Computed values

r2SCAN+D3(BJ) gives ordered Ta0.25Nb0.75S2 (C2/m, no. 12) a mean distance from the Ta site to its 6 nearest neighbours of 2.459 Å.